Calculated properties

## reaction CuO(iPr-amd)* → Cu(iPr-amd)* + O* on Cu(111), iPr-amd: N,N'-diisopropylacetamidinate
RPBE//rev-vdW-DF2 results
remark: this method puts whole depositions too far uphill
reaction energy E_rxn, non-interacting separate adsorbates: 0.29 eV

## a free-standing (001) film of 6 cation layers cut from polar orthorhombic (Pca21) ZrO2, polar axis c, 1×2 cell, with 2 × (OH⁻ added on the positive face and H⁺ added on the negative face), doped with 2 Al for Zr and 1 O vacancy per 53 Å² cell, dopants in the middle layers
PBEsol on r2SCAN+rVV10 geometries results
remark: not checked against measurements; the doped film is only metastable; sensitive to the arrangement of H; its sign can depend on which middle layer the dopants took
dopant-induced shift in the vacuum-level step ΔE_vac (P+ surface minus P− surface): 0.25 eV

## aqueous-phase Si-N cleavage by HF + HCl in Si(NHSiH₃)₂(OH)-NHSiH₃ (SiN cluster model), 3 further explicit waters, etchant at 1 mol/L, its parts already together, associative path
r2SCAN-D4/SMD//B3LYP-D4 results
remark: this method missed its lab check; in ωB97M-V/SMD it lies below a neighboring minimum, so is no barrier from that side
G(TS2) − G(separated reactants) for H transfer at 25 °C: -20.8 kJ/mol

## β-MoSi₂, Mg interstitial
r²SCAN results
remark: the guest may have taken a host atom's site; this charge state isn't settled; may be far off, from a poor partition
Bader charge of the Mg atom in charge state 0: 1.57 e

## one palladium atom on free-standing monolayer 1H-MoS₂ with oxygen in place of one sulfur of the upper face, where it lands from below
r2SCAN+rVV10 results
Bader partial charge of palladium: 0.23 e
Hirshfeld atomic spin moment, Pd: 0.00 μB
total spin moment M_tot: 0 μB
distance of closest approach between Pd and S atoms: 2.31 Å
distance of closest approach between Pd and Mo atoms: 2.80 Å

## isolated As⁰–Zr⁰ atom pair, lowest electronic state found, spin-unrestricted
scalar-relativistic r2SCAN results
net number of unpaired spins at a separation of 0.7 Å: 1
net number of unpaired spins at a separation of 0.8 Å: 1
net number of unpaired spins at a separation of 0.9 Å: 1
net number of unpaired spins at a separation of 1 Å: 1
net number of unpaired spins at a separation of 1.1 Å: 3
net number of unpaired spins at a separation of 1.2 Å: 3

## O vacancy near the interface of a HfO₂ and SiO₂ bilayer on Si(110), HfO₂ outermost, 1.9 Å into the amorphous SiO2 from interface 1, the upper (110) face of Si against SiO2, total charge 0, reaction: Si-Si + H2 → Si-H + H-Si
RPBE results
remark: one path at one site in one model; not checked against measurements
energy of the initial state with respect to the neutral site plus free H₂: 0.82 eV
transition-state energy relative to the isolated neutral site and gas-phase H₂: 2.68 eV
final-state energy, E_FS, with the bare neutral site and H₂ in the gas phase as the energy zero: 0.41 eV

## MoF₆ adsorbed on NH₂/NH₃-terminated AlN(0001), 3 NH₂ and 1 NH₃ per 4 top Al atoms, coverage 1.00 per nm², intact
r2SCAN+rVV10 results
remark: not checked against measurements; the gap nearly closes, so it's sensitive to the cell and method; the slab has an unscreened polarization field
adsorption energy E_ads (negative = exothermic): -0.55 eV

## cyclopentadiene dehydrogenation (CpH* → (Cp)* + H*) on W(110)
rev-vdW-DF2 results
TS C···H distance (bond cleavage): 1.48 Å
magnitude of the imaginary vibrational wavenumber at the saddle point, slab kept rigid: 978 cm-1
Bader charge on the adsorbate in the transition state (net): -1.18 e
zero-point vibrational energy correction to the forward reaction barrier: -0.12 eV

## amorphous Al₂O₃ surface with an OH density of 7.2 nm⁻², reaction O-H* + MoO2Cl2 → O-MoO2Cl* + HCl at a full inhibitor layer of ethanethiol (bound by EtSH + OH* → C2H5S* + H2O; 4.5 per nm²), 1.11 nm² cell
optB88-vdW//r2SCAN+rVV10 results
remark: not checked against measurements; one patch of a glass that a learned potential made; the slab has a lower form
adsorbed-product state energy with respect to the isolated reactants: -0.26 eV

## gas-phase ion-pair formation e⁻ + ZnH(OiPr) → ZnH⁻ + OiPr⁺ (rearranged) + e⁻
CCSD(T)//ωB97X-D3(BJ) results
remark: not checked against measurements
thermochemical threshold at 0 K: 8.87 eV

## gaseous NEt2, name: diethylaminyl radical
binary-encounter-Bethe (BEB) theory on Hartree-Fock orbitals with an ωB97M-V threshold results
remark: not checked against measurements
electron ionization (EI) cross-section peak energy: 78 eV